Simulation summary

amorphous InGaZnO4, Ga atom (neighbours O at 1.83, 1.85, 1.88 and 1.90 Å; nearest metal In at 3.02 Å; 4.47 Å from the defect) at an O vacancy (charge +1; the missing O was bonded to 2 In and 2 Ga; nearest metals In at 2.0 Å, Ga at 2.1 Å, Ga at 2.3 Å, In at 2.6 Å and Zn at 2.9 Å) by HSE06 on r2SCAN geometries (remark: a learned potential made the glass; it may ionize in a larger cell; this form is never the stable one in HSE06) => s contribution to the local spin moment in the PAW sphere 0.008 electrons, p-projected spin density integrated over the atomic PAW sphere 0.008 electrons, d contribution to the atomic spin moment inside the PAW sphere 0.002 electrons
amorphous Ga-Zn oxide (Ga:Zn = 5:1), O atom (neighbours Ga at 1.84 Å (which has 4 O), Ga at 1.85 Å (4 O), Ga at 1.93 Å (3 O); 3.67 Å from the defect) at an O vacancy (charge +1; the missing O was bonded to 3 Ga; nearest metals Ga at 1.8 Å, Ga at 2.1 Å, Ga at 2.6 Å, Ga at 3.1 Å and Ga at 3.1 Å) by HSE06 on r2SCAN geometries (remark: a learned potential made the glass; this form is never the stable one in HSE06) => s contribution to the local spin moment in the PAW sphere 0.007 electrons, p-projected spin density integrated over the atomic PAW sphere 0.037 electrons
a-GaZnO (Ga:Zn = 2:1), O atom (neighbours Ga at 1.91 Å (which has 3 O), Ga at 1.92 Å (4 O), Ga at 1.92 Å (4 O), Zn at 2.36 Å (4 O); 3.17 Å from the defect) at an O vacancy (charge +1; the missing O was bonded to 2 Ga and 1 Zn; nearest metals Zn at 1.6 Å, Ga at 1.7 Å, Ga at 2.7 Å, Ga at 3.2 Å and Ga at 3.5 Å) by HSE06 on r2SCAN geometries (remark: a learned potential made the glass; this form is never the stable one in HSE06) => s contribution to the local spin moment in the PAW sphere 0.004 electrons, p-projected spin density integrated over the atomic PAW sphere 0.055 electrons
amorphous In-Ga-Zn oxide (In:Ga:Zn = 4:2:3), In atom (neighbours O at 2.06, 2.10, 2.11, 2.17 and 2.22 Å; nearest metal In at 3.24 Å; 4.01 Å from the defect) at an O vacancy (charge +1; the missing O was bonded to 2 In and 1 Ga; nearest metals Ga at 1.7 Å, In at 2.0 Å, In at 2.1 Å, In at 3.1 Å and Ga at 3.2 Å) by LAK on r2SCAN geometries (remark: a learned potential made the glass; this form is never the stable one in HSE06) => s contribution to the local spin moment in the PAW sphere 0.005 electrons, p-projected spin density integrated over the atomic PAW sphere 0.004 electrons, d contribution to the atomic spin moment inside the PAW sphere 0.001 electrons
a-InGaO (In:Ga = 1:1), Ga atom (neighbours O at 1.82, 1.83 and 1.90 Å; nearest metal Ga at 3.15 Å; 1.87 Å from the defect) with the most spin in its sphere at an O vacancy (charge +1; the missing O was bonded to 3 Ga; nearest metals Ga at 1.9 Å, Ga at 2.1 Å, Ga at 2.3 Å, Ga at 3.3 Å and In at 3.4 Å) by DFT-r2SCAN (remark: a learned potential made the glass; the structure isn't a minimum in HSE06; it may ionize in a larger cell; this form is never the stable one in HSE06) => s contribution to the local spin moment in the PAW sphere 0.085 electrons, p-projected spin density integrated over the atomic PAW sphere 0.087 electrons, d contribution to the atomic spin moment inside the PAW sphere 0.009 electrons
amorphous form of Ga2O3, O atom (neighbours Ga at 1.85 Å (which has 4 O), Ga at 1.87 Å (4 O), Ga at 1.98 Å (3 O); 2.47 Å from the defect) at an O vacancy (charge +1; the missing O was bonded to 3 Ga; nearest metals Ga at 1.6 Å, Ga at 2.8 Å, Ga at 2.9 Å, Ga at 3.2 Å and Ga at 3.3 Å) by LAK on r2SCAN geometries (remark: a learned potential made the glass; this form is never the stable one in HSE06) => s contribution to the local spin moment in the PAW sphere 0.014 electrons, p-projected spin density integrated over the atomic PAW sphere 0.063 electrons
a-InZnO (In:Zn = 1:2), In atom (neighbours O at 2.07, 2.09, 2.18, 2.21 and 2.28 Å; nearest metal Zn at 3.08 Å; 5.03 Å from the defect) at an O vacancy (charge +1; the missing O was bonded to 3 In and 2 Zn; nearest metals Zn at 1.8 Å, In at 2.2 Å, In at 2.4 Å, Zn at 2.5 Å and In at 2.7 Å) by HSE06 on r2SCAN geometries (remark: a learned potential made the glass; it may ionize in a larger cell; this form is never the stable one in HSE06) => s contribution to the local spin moment in the PAW sphere 0.001 electrons, p-projected spin density integrated over the atomic PAW sphere 0.000 electrons, d contribution to the atomic spin moment inside the PAW sphere 0.000 electrons
a-InZnO (In:Zn = 1:5), In atom (neighbours O at 2.04, 2.08, 2.12 and 2.13 Å; nearest metal Zn at 3.07 Å; 2.02 Å from the defect) at an O vacancy (charge +1; the missing O was bonded to 3 In; nearest metals In at 2.0 Å, In at 2.0 Å, In at 2.2 Å, Zn at 3.2 Å and Zn at 3.2 Å) by DFT-r2SCAN (remark: a learned potential made the glass; it may ionize in a larger cell; this form is never the stable one in HSE06) => s contribution to the local spin moment in the PAW sphere 0.006 electrons, p-projected spin density integrated over the atomic PAW sphere 0.003 electrons, d contribution to the atomic spin moment inside the PAW sphere 0.004 electrons
amorphous oxide with a metal composition of In:Ga:Zn = 1:3:2, O atom (neighbours Ga at 1.86 Å (which has 3 O), Zn at 2.00 Å (4 O), Zn at 2.10 Å (5 O), In at 2.19 Å (5 O); 2.54 Å from the defect) at an O vacancy (charge +1; the missing O was bonded to 2 Ga and 1 Zn; nearest metals Ga at 1.8 Å, Ga at 1.8 Å, Zn at 2.1 Å, Ga at 2.9 Å and Zn at 3.5 Å) by HSE06 on r2SCAN geometries (remark: a learned potential made the glass; this form is never the stable one in HSE06) => s contribution to the local spin moment in the PAW sphere 0.004 electrons, p-projected spin density integrated over the atomic PAW sphere 0.073 electrons
amorphous oxide with a metal composition of In:Ga:Zn = 1:3:6, O atom (neighbours Ga at 1.89 Å (which has 4 O), Ga at 1.90 Å (3 O), Zn at 2.22 Å (4 O), Zn at 2.32 Å (5 O); 2.78 Å from the defect) at an O vacancy (charge +1; the missing O was bonded to 2 Ga and 1 Zn; nearest metals Ga at 1.8 Å, Zn at 2.2 Å, Ga at 2.3 Å, Zn at 3.1 Å and Ga at 3.1 Å) by DFT-r2SCAN (remark: a learned potential made the glass; it may ionize in a larger cell; this form is never the stable one in HSE06) => s contribution to the local spin moment in the PAW sphere 0.009 electrons, p-projected spin density integrated over the atomic PAW sphere 0.063 electrons
amorphous In-Ga oxide (In:Ga = 1:5), Ga atom (neighbours O at 1.82, 1.84, 1.85 and 1.85 Å; nearest metal Ga at 3.01 Å; 4.63 Å from the defect) at an O vacancy (charge +1; the missing O was bonded to 1 In and 2 Ga; nearest metals Ga at 1.9 Å, In at 2.2 Å, Ga at 2.4 Å, Ga at 3.4 Å and Ga at 3.7 Å) by DFT-r2SCAN (remark: a learned potential made the glass; this form is never the stable one in HSE06) => s contribution to the local spin moment in the PAW sphere 0.003 electrons, p-projected spin density integrated over the atomic PAW sphere 0.002 electrons, d contribution to the atomic spin moment inside the PAW sphere 0.001 electrons
amorphous In-Ga-Zn oxide (In:Ga:Zn = 2:3:1), In atom (neighbours O at 2.10, 2.12, 2.14, 2.17 and 2.23 Å; nearest metal Ga at 3.15 Å; 2.13 Å from the defect) at an O vacancy (charge +1; the missing O was bonded to 1 In and 2 Ga; nearest metals Ga at 1.7 Å, In at 2.1 Å, Ga at 2.3 Å, Ga at 3.2 Å and Ga at 3.7 Å) by DFT-r2SCAN (remark: a learned potential made the glass; this form is never the stable one in HSE06) => s contribution to the local spin moment in the PAW sphere 0.012 electrons, p-projected spin density integrated over the atomic PAW sphere 0.014 electrons, d contribution to the atomic spin moment inside the PAW sphere 0.009 electrons
a-InZnO (In:Zn = 2:1), Zn atom (neighbours O at 1.94, 2.01, 2.02 and 2.07 Å; H at 1.72 Å; nearest metal Zn at 2.99 Å; 1.72 Å from the defect) at interstitial H (charge 0; as H on metal; nearest metals Zn at 1.7 Å, Zn at 2.4 Å, In at 2.8 Å, In at 3.1 Å and Zn at 3.2 Å) by HSE06 on r2SCAN geometries (remark: a learned potential made the glass; the structure isn't a minimum in HSE06; this form is never the stable one in HSE06) => s contribution to the local spin moment in the PAW sphere -0.004 electrons, p-projected spin density integrated over the atomic PAW sphere 0.006 electrons, d contribution to the atomic spin moment inside the PAW sphere 0.064 electrons
amorphous oxide with a metal composition of In:Ga:Zn = 5:1:3, H atom (neighbours Zn at 1.79 Å (which has 4 O), In at 1.96 Å (5 O); nearest O at 2.33 and 2.41 Å) with the most spin in its sphere at interstitial H (charge 0; as H on metal; nearest metals Zn at 1.8 Å, In at 2.0 Å, In at 2.7 Å, Zn at 2.9 Å and Zn at 3.6 Å) by LAK on r2SCAN geometries (remark: a learned potential made the glass; the structure isn't a minimum in HSE06; this form is never the stable one in HSE06) => s contribution to the local spin moment in the PAW sphere 0.184 electrons
amorphous oxide with a metal composition of In:Ga:Zn = 1:1:2, Zn atom (neighbours O at 2.02, 2.06, 2.11 and 2.16 Å; H at 1.76 Å; nearest metal In at 2.98 Å; 1.76 Å from the defect) at an O vacancy holding two H (charge +1; as two H on metals; the missing O was bonded to 1 In and 3 Zn; nearest metals Zn at 1.8 Å, Zn at 2.1 Å, In at 2.1 Å, Zn at 2.6 Å and Zn at 3.5 Å) by LAK on r2SCAN geometries (remark: a learned potential made the glass; this form is never the stable one in HSE06) => s contribution to the local spin moment in the PAW sphere 0.002 electrons, p-projected spin density integrated over the atomic PAW sphere 0.008 electrons, d contribution to the atomic spin moment inside the PAW sphere 0.035 electrons
amorphous In-Ga-Zn oxide (In:Ga:Zn = 3:1:1), Ga atom (neighbours O at 1.83, 1.83, 1.91 and 1.92 Å; H at 1.95 Å; nearest metal Ga at 3.04 Å; 1.95 Å from the defect) at interstitial H (charge 0; as H on metal; nearest metals In at 1.9 Å, Ga at 2.0 Å, Zn at 2.4 Å, In at 3.5 Å and Zn at 3.6 Å) by HSE06 on r2SCAN geometries (remark: a learned potential made the glass; the structure isn't a minimum in HSE06; this form is never the stable one in HSE06) => s contribution to the local spin moment in the PAW sphere -0.008 electrons, p-projected spin density integrated over the atomic PAW sphere 0.001 electrons, d contribution to the atomic spin moment inside the PAW sphere 0.017 electrons
a-InZnO (In:Zn = 1:3), H atom (neighbours Zn at 1.76 Å (which has 4 O), Zn at 1.80 Å (4 O); nearest O at 2.29 and 2.41 Å) with the most spin in its sphere at interstitial H (charge 0; as H on metal; nearest metals Zn at 1.8 Å, Zn at 1.8 Å, Zn at 2.4 Å, Zn at 3.0 Å and Zn at 3.1 Å) by DFT-r2SCAN (remark: a learned potential made the glass; the structure isn't a minimum in HSE06; this form is never the stable one in HSE06) => s contribution to the local spin moment in the PAW sphere 0.176 electrons
a-GaZnO (Ga:Zn = 1:5), Zn atom (neighbours O at 1.95, 2.00 and 2.03 Å; nearest metal Zn at 2.76 Å; 1.91 Å from the defect) with the most spin in its sphere at an O vacancy (charge +1; the missing O was bonded to 4 Zn; nearest metals Zn at 1.8 Å, Zn at 1.9 Å, Zn at 2.4 Å, Zn at 3.0 Å and Zn at 3.1 Å) by LAK on r2SCAN geometries (remark: a learned potential made the glass; this form is never the stable one in HSE06) => s contribution to the local spin moment in the PAW sphere 0.073 electrons, p-projected spin density integrated over the atomic PAW sphere 0.060 electrons, d contribution to the atomic spin moment inside the PAW sphere 0.001 electrons
amorphous oxide with a metal composition of In:Ga:Zn = 5:1:6, O atom (neighbours Zn at 1.97 Å (which has 4 O), In at 2.15 Å (6 O), In at 2.17 Å (6 O); H at 2.26 Å; 2.26 Å from the defect) at interstitial H (charge 0; as H on metal; nearest metals Zn at 1.7 Å, In at 2.5 Å, Zn at 3.1 Å, In at 3.1 Å and In at 3.3 Å) by HSE06 on r2SCAN geometries (remark: a learned potential made the glass; the structure isn't a minimum in HSE06; this form is never the stable one in HSE06) => s contribution to the local spin moment in the PAW sphere 0.007 electrons, p-projected spin density integrated over the atomic PAW sphere 0.216 electrons
amorphous oxide with a metal composition of In:Ga:Zn = 1:2:1, Ga atom (neighbours O at 1.80, 1.90, 1.92, 2.02 and 2.20 Å; H at 2.19 Å; nearest metal In at 2.99 Å; 2.19 Å from the defect) at interstitial H (charge 0; as H on metal; nearest metals Zn at 1.8 Å, Ga at 2.2 Å, In at 3.2 Å, In at 3.3 Å and Ga at 3.3 Å) by DFT-r2SCAN (remark: a learned potential made the glass; the structure isn't a minimum in HSE06; this form is never the stable one in HSE06) => s contribution to the local spin moment in the PAW sphere -0.006 electrons, p-projected spin density integrated over the atomic PAW sphere -0.003 electrons, d contribution to the atomic spin moment inside the PAW sphere 0.010 electrons
a-InZnO (In:Zn = 1:1), O atom (neighbours In at 2.13 Å (which has 5 O), In at 2.14 Å (6 O), In at 2.18 Å (4 O), Zn at 2.23 Å (4 O); 2.82 Å from the defect) at an O vacancy (charge +1; the missing O was bonded to 3 In and 1 Zn; nearest metals In at 2.1 Å, In at 2.5 Å, Zn at 2.6 Å, In at 2.9 Å and Zn at 3.4 Å) by LAK on r2SCAN geometries (remark: a learned potential made the glass; it may ionize in a larger cell; this form is never the stable one in HSE06) => s contribution to the local spin moment in the PAW sphere 0.007 electrons, p-projected spin density integrated over the atomic PAW sphere 0.059 electrons
amorphous oxide with a metal composition of In:Ga:Zn = 1:1:4, O atom (neighbours Ga at 1.83 Å (which has 3 O), Zn at 1.94 Å (4 O), Zn at 1.99 Å (4 O), In at 2.53 Å (5 O); 2.96 Å from the defect) at an O vacancy (charge +1; the missing O was bonded to 1 Ga and 2 Zn; nearest metals Ga at 1.7 Å, Zn at 1.9 Å, Zn at 2.8 Å, Ga at 3.3 Å and Zn at 3.4 Å) by LAK on r2SCAN geometries (remark: a learned potential made the glass; this form is never the stable one in HSE06) => s contribution to the local spin moment in the PAW sphere 0.003 electrons, p-projected spin density integrated over the atomic PAW sphere 0.061 electrons
amorphous oxide with a metal composition of In:Ga:Zn = 1:4:1, O atom (neighbours Zn at 1.98 Å (which has 4 O), Zn at 1.98 Å (5 O), Ga at 2.13 Å (5 O), In at 2.24 Å (5 O); 3.35 Å from the defect) at an O vacancy (charge +1; the missing O was bonded to 1 In, 1 Ga and 1 Zn; nearest metals Ga at 1.7 Å, In at 2.0 Å, Zn at 2.5 Å, Ga at 3.2 Å and Ga at 3.5 Å) by DFT-r2SCAN (remark: a learned potential made the glass; this form is never the stable one in HSE06) => s contribution to the local spin moment in the PAW sphere 0.005 electrons, p-projected spin density integrated over the atomic PAW sphere 0.065 electrons
amorphous oxide with a metal composition of In:Ga:Zn = 2:1:1, O atom (neighbours Zn at 1.97 Å (which has 4 O), In at 2.26 Å (5 O), In at 2.26 Å (4 O), In at 2.27 Å (6 O); 3.41 Å from the defect) at an O vacancy (charge +1; the missing O was bonded to 2 In and 1 Ga; nearest metals In at 1.9 Å, Ga at 2.2 Å, In at 2.2 Å, Zn at 3.8 Å and In at 3.9 Å) by DFT-r2SCAN (remark: a learned potential made the glass; this form is never the stable one in HSE06) => s contribution to the local spin moment in the PAW sphere 0.003 electrons, p-projected spin density integrated over the atomic PAW sphere 0.051 electrons